Calculations on BaCu5In [I-4m2] with DFT (r2SCAN) yield a NN Cu–Cu separation of 2.46 Å, a dNN(Cu–In) of 2.67 Å and a dNN(Ba–Cu) of 3.01 Å.